{"compound": "PbMg2S2Se", "space_group": "#36", "method": "DFT (PBEsol)", "E_f [eV per atom]": -1.0}
{"compound": "zinc sulfide", "space_group": "#186", "system": "+1% [1-100] uniaxial strain, lateral dimensions fixed", "method": "r2SCAN meta-GGA", "energy relative to the unstrained structure [meV per atom]": 0.794, "uniaxial stress (tension positive) [GPa]": 1.301}